Calculated properties

A freestanding (10$\bar{1}$1) thin film (t = 0.43 nm) of hexagonal niobium disilicide (NbSi$_2$) (space group P6$_2$22) (11 atomic planes, both surfaces truncated at the Si plane 0.67 Å above the next Si plane) was studied in r2SCAN (remark: the relaxation wasn't fully converged; magnetic here, unlike the bulk, perhaps spuriously; functionals differ widely on its moments), where its largest local magnetic moment on any atom equals 0.52 μB, its minimum atomic magnetic moment m$_{min}$ (negative when opposite to the largest moment) equals -0.01 μB and its summed site magnetic moments Σm_i per 11-atom cell equals 0.72 μB.

Within r2SCAN, a freestanding NW (wire axis ∥ [110], D = 1.18 nm) of tetragonal Al3 Os2 (space group I4/mmm) (35-atom Al$_{21}$Os$_{14}$ repeat unit) (remark: partly reconstructed from the ideal cut; magnetic here, unlike the bulk, perhaps spuriously; its moments gain little, and may vanish with more k-points) is found to have a largest local magnetic moment on any atom of 0.75 μB, a minimum atomic magnetic moment m$_{min}$ (negative when opposite to the largest moment) of -0.05 μB and a summed site magnetic moments Σm_i per 35-atom cell of 1.27 μB.

Within r²SCAN on rescaled PBEsol geometries, a free-standing 1.34 nm diameter [0001] nanowire of Co (space group P63/mmc) (54 atoms per repeat) (remark: a lower magnetic state may have been missed) is found to have a largest local magnetic moment on any atom of 1.98 μB, a minimum atomic magnetic moment m$_{min}$ (negative when opposite to the largest moment) of 1.78 μB and a summed site magnetic moments Σm_i per 54-atom cell of 101.1 μB.

Within PBEsol on rescaled r²SCAN geometries, a freestanding (11$\bar{2}$0) thin film (t = 0.68 nm) of hexagonal ruthenium (Ru) (space group P6$_3$/mmc) (thickness: 5 atomic layers, adsorbate: F (ordered, top side only), coverage: 5 atoms/nm²) (remark: functionals differ widely on its moments) is found to have a largest local magnetic moment on any atom of 0.00 μB.

Within r2SCAN, (10$\bar{1}$0) cleavage through a layer of substitutional C on N sites in hexagonal aluminum nitride (AlN) (space group P6$_3$mc) (wurtzite, 1.62 C atoms/nm² (1 per 4 primitive surface cells), charge-neutral supercell, cleaved across an interlayer spacing of 1.79 Å, both faces terminated by Al and N) is found to have a largest site magnetic moment with the two halves moved rigidly far apart of 0.40 μB.

A freestanding NW (wire axis ∥ [001], D = 0.42 nm) of orthorhombic zirconium disilicide (ZrSi$_2$) (space group Cmcm) (3-atom ZrSi$_2$ repeat unit) was studied in r2SCAN (remark: magnetic here, unlike the bulk, perhaps spuriously; another spin state competes), where its largest local magnetic moment on any atom equals 0.81 μB, its minimum atomic magnetic moment m$_{min}$ (negative when opposite to the largest moment) equals -0.01 μB and its summed site magnetic moments Σm_i per 3-atom cell equals 0.81 μB.

Within r2SCAN, cleavage along the (111) plane of orthorhombic titanium disilicide (TiSi$_2$) (space group Fddd) (C54 phase, b < a < c, cleaved at the 0.93 Å interlayer spacing, both surfaces Si-terminated) (remark: r2SCAN probably overstates the clean faces' magnetism) is found to have a largest magnetic moment on any atom after rigid separation by 2.6 Å of 0.20 μB, a largest magnetic moment on any atom after rigid separation by 3.6 Å of 0.27 μB and a largest site magnetic moment with the two halves moved rigidly far apart of 0.30 μB.

Within RPBE on rescaled r²SCAN geometries, a free-standing 0.48 nm thick (110) film of HfN (space group Fm-3m) (3 atomic layers) is found to have a largest local magnetic moment on any atom of 0.29 μB, a minimum atomic magnetic moment m$_{min}$ (negative when opposite to the largest moment) of -0.01 μB and a summed site magnetic moments Σm_i per 6-atom cell of 0.58 μB.

Within r2SCAN, a freestanding NW (wire axis ∥ [001], D = 0.63 nm) of tetragonal Al3 Hf1 (space group I4/mmm) (D022, Al$_{12}$Hf$_4$ per repeat unit, i.e. 16 atoms) (remark: partly reconstructed from the ideal cut; magnetic here, unlike the bulk, perhaps spuriously) is found to have a largest local magnetic moment on any atom of 0.34 μB, a minimum atomic magnetic moment m$_{min}$ (negative when opposite to the largest moment) of -0.02 μB and a summed site magnetic moments Σm_i per 16-atom cell of 1.09 μB.

Within r2SCAN, cleavage through a sheet of Si on N sites in the (10-10) plane of TaN (space group P-6m2) (WC-type structure, 2.95 Si per nm² or 1 per 4 primitive cells of the plane, neutral cell, cut between atomic planes 1.70 Å apart, with N outermost on one side and Ta on the other) (remark: r2SCAN probably overstates the clean faces' magnetism; the guest affects this cut only indirectly) is found to have a largest magnetic moment on any atom after rigid separation by 2.2 Å of 0.13 μB and a largest site magnetic moment with the two halves moved rigidly far apart of 0.10 μB.

Within r2SCAN, cleavage along the (101) plane of tetragonal barium titanate (BaTiO$_3$) (space group P4mm) (tetragonal perovskite structure, cleaved between planes 0.05 Å apart, O-terminated on both sides) (remark: in r2SCAN the structure is unstable, or nearly so, even before it's strained; may depend on the slab's thickness) is found to have a largest site magnetic moment with the two halves moved rigidly far apart of 0.32 μB.

A freestanding (111) thin film (t = 1.4 nm) of cubic nickel (Ni) (space group Fm$\bar{3}$m) (7-layer slab) was studied in r²SCAN on rescaled PBEsol geometries, where its largest local magnetic moment on any atom equals 0.81 μB, its minimum atomic magnetic moment m$_{min}$ (negative when opposite to the largest moment) equals 0.73 μB and its summed site magnetic moments Σm_i per 7-atom cell equals 5.42 μB.

A freestanding NW (wire axis ∥ [110], D = 0.76 nm) of cubic platinum dialuminide (PtAl$_2$) (space group Fm$\bar{3}$m) (11-atom Al$_7$Pt$_4$ repeat unit) was studied in r2SCAN (remark: magnetic here, unlike the bulk, perhaps spuriously; another spin state competes), where its largest local magnetic moment on any atom equals 0.03 μB, its minimum atomic magnetic moment m$_{min}$ (negative when opposite to the largest moment) equals 0.01 μB and its summed site magnetic moments Σm_i per 11-atom cell equals 0.19 μB.

A freestanding NW (wire axis ∥ [110], D = 1.18 nm) of cubic osmium monosilicide (OsSi) (space group Pm$\bar{3}$m) (36-atom Os$_{18}$Si$_{18}$ repeat unit) was studied in PBEsol on rescaled r²SCAN geometries (remark: functionals differ widely on its moments; its moments gain little, and may vanish with more k-points), where its largest local magnetic moment on any atom equals 0.00 μB.

Cleavage along the (100) plane of cubic aluminum antimonide (AlSb) (space group F$\bar{4}$3m) (split across an interplanar gap of 1.54 Å, exposing aluminum on one face and antimony on the opposite face) was studied in r2SCAN (remark: may depend on the slab's thickness), where its largest site magnetic moment with the two halves moved rigidly far apart equals 0.18 μB.

Within PBEsol, cleavage along the (001) plane of tetragonal Fe1 Ni1 (space group P4/mmm) (L10, fracture between atomic planes spaced 1.77 Å apart, exposing Ni on one face and Fe on the other) is found to have a largest magnetic moment on any atom after rigid separation by 0.15 Å of 2.58 μB, a largest magnetic moment on any atom after rigid separation by 0.3 Å of 2.63 μB, a largest magnetic moment on any atom after rigid separation by 0.45 Å of 2.67 μB, a largest magnetic moment on any atom after rigid separation by 0.6 Å of 2.70 μB, a largest magnetic moment on any atom after rigid separation by 0.8 Å of 2.74 μB and a largest magnetic moment on any atom after rigid separation by 1.05 Å of 2.76 μB.

A freestanding NW (wire axis ∥ [10$\bar{1}$0], D = 1.66 nm) of hexagonal molybdenum phosphide (MoP) (space group P$\bar{6}$m2) (84-atom Mo$_{42}$P$_{42}$ repeat unit) was studied in RPBE on rescaled r²SCAN geometries (remark: functionals differ widely on its moments), where its largest local magnetic moment on any atom equals 0.68 μB, its minimum atomic magnetic moment m$_{min}$ (negative when opposite to the largest moment) equals -0.65 μB and its summed site magnetic moments Σm_i per 84-atom cell equals 1.72 μB.